AlCl* + H* → Al* + HCl* on the Mo(110) surface / harmonic transition-state theory on optB88-vdW//rev-vdW-DF2 (remark: the same calculation in rev-vdW-DF2 missed its lab check on barriers; a lower path, on which other bonds change too, may exist; a much lower path may exist) / log10 of the forward rate constant in s⁻¹ (200 °C, per site at unit coverages): -20.3 / log10 of the forward rate constant in s⁻¹ (300 °C, per site at unit coverages): -14.2 / log10 of the forward rate constant in s⁻¹ (400 °C, per site at unit coverages): -9.8 / log10 of the backward rate constant in s⁻¹ (300 °C, per site at unit coverages): 4.0
O loss from RuO(MeC(NMe)2)* on Ru(10-11) giving Ru(MeC(NMe)2)* + O*, Me-amd: N,N'-dimethylacetamidinate / harmonic transition-state theory on r²SCAN+rVV10//rev-vdW-DF2 (remark: the same calculation in rev-vdW-DF2 missed its lab check on barriers) / log10 of the forward rate constant in s⁻¹ (200 °C): 9.4 / log10 of the forward rate constant in s⁻¹ (300 °C): 10.0 / log10 of the forward rate constant in s⁻¹ (400 °C): 10.5 / log10 of the backward rate constant in s⁻¹ (300 °C, per site at unit coverages): 9.6
ZnF* + H* → Zn* + HF* on the Rh(111) surface / harmonic transition-state theory on optB88-vdW//rev-vdW-DF2 (remark: the same calculation in rev-vdW-DF2 missed its lab check on barriers; the saddle is only one stage's, and another may be higher; DFT didn't follow the whole path) / log10 of the forward rate constant in s⁻¹ (200 °C, per site at unit coverages): 3.5 / log10 of the forward rate constant in s⁻¹ (300 °C, per site at unit coverages): 5.1 / log10 of the forward rate constant in s⁻¹ (400 °C, per site at unit coverages): 6.3 / log10 of the backward rate constant in s⁻¹ (300 °C, per site at unit coverages): 11.3
the reaction Ni(CH3)Cl* → NiCl* + CH3* on Al/Ni-terminated NiAl(110) / harmonic transition-state theory on RPBE//rev-vdW-DF2 / log10 of the forward rate constant in s⁻¹ (200 °C): 5.8 / log10 of the forward rate constant in s⁻¹ (300 °C): 7.0 / log10 of the forward rate constant in s⁻¹ (400 °C): 7.8 / log10 of the backward rate constant in s⁻¹ (300 °C, per site at unit coverages): 11.4